{"compound": "GeNa4P4Sr2", "space_group": "Cc", "method": "r2SCAN+rVV10", "energy above the convex hull [meV/atom]": 0.0, "cohesive energy (E_coh) [eV per atom]": 3.19, "mass per unit volume [g/cc]": 2.83}